Computed values

Compound & Symmetry & Case & Theory & Remark & Result \\
\hline
ordered Zr₀.₂₅Hf₀.₇₅N & C2/m & keeping the ZrTi₃N₄ lattice & LDA & - & density of states within about 0.2 eV of the Fermi level 0.266 states/eV per atom \\
ordered Sc₀.₆In₀.₄N & I4/mmm & - & PBEsol & - & formation energy -1.1 eV per atom \\
ZnCu₃S₄ & P4mm & - & r2SCAN+rVV10 & - & calculated band gap 0.0 eV \\
WSTe & P3m1 & - & rVV10 & - & volume 22 Å³ per atom \\
Mg3Zn3SSe5 & P3m1 & - & PET-OMAD-S (machine-learned potential) & - & elastic constant C44 13.03 GPa; Poisson's ratio (Hill average) 0.350; longitudinal speed of sound in a polycrystal 4.360 km/s; transverse speed of sound in a polycrystal 2.095 km/s; elastic Debye temperature 244.4 K \\
InGa2P3 & P63mc & - & SevenNet-l3i5+D3(BJ) (machine-learned potential) & - & elastic constant C44 26.84 GPa; Poisson's ratio (Hill average) 0.291; Vickers hardness (empirical estimate) 5.005 GPa; longitudinal speed of sound in a polycrystal 5.066 km/s; transverse speed of sound in a polycrystal 2.749 km/s; elastic Debye temperature 326.4 K \\
Ba₃Al₂HfO₈ & Cm & - & SevenNet-0 (machine-learned potential) & - & formation energy -2.9 eV per atom \\
TaMoC₂ & P4/mmm & - & PBEsol & - & volume 11 Å³ per atom \\
TiSiC2 & P-4m2 & - & PBE & - & bulk modulus 180 GPa \\
6H-barium metatitanate & - & applied [0001]–[1-100] shear of +2.25% & PBE & - & energy relative to the unstrained cell 1.190 meV/atom; shear stress 1.264 GPa \\
Pt₂NiCu₉ & P4/mmm & applied [001]–[100] shear of +3.6% & PBEsol & doubtful & density of states within about 0.4 eV of the Fermi level 0.482 states/eV per atom; shear stress 3.403 GPa \\
Nb₃Mo₂N₅ & C2/m & - & PW91 & - & density of states within about 0.2 eV of the Fermi level 0.495 states/eV per atom \\
Cd5S3SeTe & Imm2 & - & rev-vdW-DF2 & - & calculated smallest direct gap 0.375 eV \\
MoV₃Se₈ & C2/m & -2.4% (001) biaxial strain & PBEsol & - & volume 18 Å³ per atom \\
B2 TaRu & - & - & r2SCAN & - & density of states within about 0.2 eV of the Fermi level 1.518 states/eV per atom; mean Fermi velocity 3.471 10⁵ m/s \\
ordered Cd₀.₂Zn₀.₈O & R3m & - & SevenNet-0 (machine-learned potential) & without LO-TO splitting & highest zone-center phonon frequency 547 cm⁻¹ \\
α′-Ag₃In & Pm-3m & +1.6% (111) biaxial strain & PET-OMAD-S (machine-learned potential) & - & lowest optical phonon at the zone centre (negative if imaginary) 87.38 cm⁻¹ \\
LaNiHgSi & Cmmm & -1% biaxial strain in the (001) plane & revPBE & - & density of states within about 0.2 eV of the Fermi level 0.667 states/eV per atom \\
Cs₂PbSnI₆ & P4/m & -1.2% (001) biaxial strain & PBEsol & - & strain normal to the (001) plane 0.573 % \\
Ge₂Si & I-4m2 & +2% (110) biaxial strain & GLLB-SC & - & calculated band gap 0.5 eV \\
ZrSnS₂Se₂ & Cm & - & LDA & - & density of states within about 0.2 eV of the Fermi level 0.215 states/eV per atom \\
Pb2Ti2Te5 & P-3m1 & - & LDA & doubtful: it includes the strain energy of another functional's geometry & formation energy -0.4 eV per atom \\
NiAgCu₂In₂ & P-6m2 & - & PBEsol & - & density of states within about 0.2 eV of the Fermi level 0.329 states/eV per atom \\
Hf3S4Se2 & P-3m1 & - & rVV10 & - & density 6.394 g/cm³; mean distance to the nearest neighbour 2.599 Å; lattice constant a 3.709 Å; lattice constant c 17.91 Å; mean distance from the Hf site to its 6 nearest neighbours 2.615 Å \\